Task: estimate the r2SCAN+rVV10 result for a surface Mo atom (bonded to 10 Mo, and to F and Ta of the adsorbate; level with the adsorbate-free surface's top heavy atom) beside intact adsorbed TaF5 on pristine Mo(110) (surface concentration Γ = 0.89 nm⁻²) (remark: partly dissociated, with a bond stretched by over 18%).
Answer: Mo-Mo bond length (min) 2.66 angstrom, largest bonded Mo–Mo distance 3.27 angstrom, Mo(surface)-F(adsorbate) bond distance 2.24 angstrom and Mo(surface)-Ta(adsorbate) bond distance 2.58 angstrom